When GeO2 (Cc) is calculated with r²SCAN, the cell parameter a is 5.128 Å, the b-axis length is 8.882 Å, the c lattice constant is 8.526 Å, the theoretical density is 3.581 g/cm3, the mean nearest-neighbor separation is 1.740 Å and the conventional unit-cell parameter β is 91.83 degrees. Experiment gives GeO2 (phase not stated) a density of 4.28 g/cm³.